r²SCAN+rVV10 on rescaled PBEsol geometries gives the surface step with line direction [0001] on the (10-10) plane of Co in P6<sub>3</sub>/mmc, hexagonal (unreconstructed, terrace ending in a close pair of planes, one layer high, from the vicinal (4-1-30) surface with terraces 8.6 Å wide, lowest-energy edge termination in PBEsol, whose least coordinated atom is Co with 7 neighbours) (remark: such dipoles came out smaller than the few measured ones) a step dipole moment per period (positive if it lowers the work function) of 0.149 D.
HSE06-D3(BJ)//r²SCAN+rVV10 predicts that the reaction O-Sn(tBu)(NMe2)2* + H2O → O-Sn(tBu)(NMe2)(OH)* + HNMe2 (co-reactant's ligand exchange; following O-H* + Sn(tBu)(NMe2)3 → O-Sn(tBu)(NMe2)2* + HNMe2; the grafted Sn is bonded to one O of the surface) on α-cristobalite SiO2(101) with 4.9 single silanols per nm² (1.63 nm² cell) has a calculated gap of the thin slab with its surface states (before the step) of 4.94 eV, a highest occupied level of the slab (before the step, relative to vacuum) of -6.05 eV, a lowest unoccupied level of the slab (before the step, relative to vacuum) of -1.11 eV, a calculated gap of the thin slab with its surface states (at the transition state) of 4.88 eV, a calculated gap of the thin slab with its surface states (after the step, with any gaseous product gone) of 4.69 eV and a highest occupied level of the slab (after the step, with any gaseous product gone, relative to vacuum) of -6.37 eV.
r²SCAN+rVV10 predicts that an MFM capacitor at V = 0 (film: Pca21 Hf<sub>0.5</sub>Zr<sub>0.5</sub>O<sub>2</sub> (001), both electrodes: TiN (111) with Ti termination) (8 cation planes thick, ordered alloy, rock-salt TiN strained to fit the film, abrupt single-domain model, polarization counted from cubic fluorite, with 1/2 O removed and 1/2 N added for each outermost cation at its top interface, at the top electrode) (remark: this method missed its lab check; includes any change in the interface's bonding) has a change in the electron barrier on polarization switching (pointing away from the electrode minus toward it) of 0.58 eV and an effective screening length of 0.054 Å.
optB86b-vdW predicts that an antiparallel bilayer of GaSe-type AlS on HfS2 sliding from AbC AccA to AbC BaaB stacking (sites lettered from the bottom, anions in capitals, strained to a common lattice) (remark: not checked against measurements) has a lattice constant of 3.586 Å, a change in the electrostatic potential step (vacuum above minus below) of -47.5 mV, a switchable 2D polarization (half the magnitude of the change in the vertical dipole per area) of 0.210 pC/m and a peak interlayer shear stress (out of AbC AccA stacking) of 352 MPa.